Calculated properties

compound & system & theory & formation energy E_f [eV] \\
\hline
Nb & neutral N_i defect, 32-atom cell, μi = μi(pure element) & MACE-MPA-0 (machine-learned potential) & -2.67 \\